Computed values

r2SCAN gives RhPt12Ga3 (P4/mmm) a magnetic moment of 0.1 μB/atom.
r2SCAN predicts that Ge₃Pa (Pm-3m) has a wavelength (dip in reflectance) of 480 nm and a reflectance (dip in reflectance) of 54 %.
r2SCAN gives AsIrKO₆ (P312) a volume of 15 Å³/atom.
r²SCAN+rVV10 predicts that Ag₂Br₂CsI (P2₁/m) has a mean Bader charge (Cs) of 0.85 e, a mean Bader charge (Ag) of 0.37 e, a mean Bader charge (I) of -0.35 e and a mean Bader charge (Br) of -0.62 e.